According to r2SCAN meta-GGA, Mo8NbTa2 (space group C2/m) has an elastic tensor component C11 of 439 GPa, an elastic tensor component C12 of 154 GPa, an elastic tensor component C13 of 163 GPa, an elastic tensor component C22 of 448 GPa, an elastic tensor component C23 of 155 GPa and an elastic tensor component C33 of 438 GPa.
According to r2SCAN meta-GGA, Sr2Ga2O5 (space group Pbca) has an elastic tensor component C44 of 56.0 GPa, an elastic tensor component C55 of 67.3 GPa and an elastic tensor component C66 of 42.3 GPa.
At the r²SCAN+U level, Fe2P2O7 (space group P-1) shows an elastic tensor component C44 of 67.3 GPa, an elastic tensor component C55 of 58.6 GPa, an elastic tensor component C66 of 82.4 GPa, an elastic tensor component C14 of -5.7 GPa, an elastic tensor component C15 of 12.9 GPa and an elastic tensor component C16 of 13.6 GPa.
According to r2SCAN meta-GGA, Mo4NbHf (space group Cmmm) has an elastic tensor component C11 of 345 GPa, an elastic tensor component C12 of 136 GPa, an elastic tensor component C13 of 188 GPa, an elastic tensor component C22 of 350 GPa, an elastic tensor component C23 of 132 GPa and an elastic tensor component C33 of 342 GPa.
At the r2SCAN meta-GGA level, InNa5S4 (space group P21/m) shows an elastic tensor component C11 of 32.7 GPa, an elastic tensor component C12 of 16.5 GPa, an elastic tensor component C13 of 15.4 GPa, an elastic tensor component C22 of 51.6 GPa, an elastic tensor component C23 of 28.4 GPa and an elastic tensor component C33 of 49.5 GPa.
At the r2SCAN meta-GGA level, PtIrRuV (space group Pmmm) shows an elastic tensor component C44 of 235 GPa, an elastic tensor component C55 of 247 GPa and an elastic tensor component C66 of 265 GPa.
According to r2SCAN meta-GGA, Sc3InB4 (space group Pmmm) has an elastic tensor component C11 of 376 GPa, an elastic tensor component C12 of 54.2 GPa, an elastic tensor component C13 of 68.1 GPa, an elastic tensor component C22 of 253 GPa, an elastic tensor component C23 of 99.5 GPa and an elastic tensor component C33 of 160 GPa.
At the r²SCAN+rVV10 level, SrBa8Sb6 (space group R-3) shows an elastic tensor component C15 of -3.9 GPa.
According to r2SCAN meta-GGA, GaNiIr2 (space group P4/mmm) has an elastic tensor component C11 of 446 GPa, an elastic tensor component C12 of 119 GPa, an elastic tensor component C13 of 223 GPa, an elastic tensor component C33 of 342 GPa, an elastic tensor component C44 of 166 GPa and an elastic tensor component C66 of 45.6 GPa.
According to r2SCAN meta-GGA, GaY5S5 (space group C2/m) has an elastic tensor component C11 of 121 GPa, an elastic tensor component C12 of 25.1 GPa, an elastic tensor component C13 of 39.3 GPa, an elastic tensor component C22 of 177 GPa, an elastic tensor component C23 of 24.8 GPa and an elastic tensor component C33 of 137 GPa.
According to r2SCAN meta-GGA, GaFe4Nb (space group F-43m) has an elastic tensor component C11 of 249 GPa, an elastic tensor component C12 of 114 GPa and an elastic tensor component C44 of 104 GPa.
According to r2SCAN meta-GGA, PtPdGe (space group P-62m) has an elastic tensor component C11 of 249 GPa, an elastic tensor component C12 of 180 GPa, an elastic tensor component C13 of 164 GPa, an elastic tensor component C33 of 201 GPa and an elastic tensor component C44 of 73.3 GPa.
At the r²SCAN+U level, CrYBaO4 (space group Pnma) shows an elastic tensor component C44 of 77.2 GPa, an elastic tensor component C55 of 70.5 GPa and an elastic tensor component C66 of 68.6 GPa.
At the r2SCAN meta-GGA level, In3ZnCa3Ge2 (space group P-62m) shows an elastic tensor component C11 of 97.2 GPa, an elastic tensor component C12 of 40.6 GPa, an elastic tensor component C13 of 24.1 GPa, an elastic tensor component C33 of 106 GPa and an elastic tensor component C44 of 35.7 GPa.
According to r2SCAN meta-GGA, WMg2CaN4 (space group Pmn21) has an elastic tensor component C44 of 50.7 GPa, an elastic tensor component C55 of 71.7 GPa and an elastic tensor component C66 of 64.3 GPa.
At the r²SCAN+rVV10 level, InSe3 (space group P1) shows an elastic tensor component C45 of -2.5 GPa, an elastic tensor component C46 of 1.6 GPa and an elastic tensor component C56 of 3.4 GPa.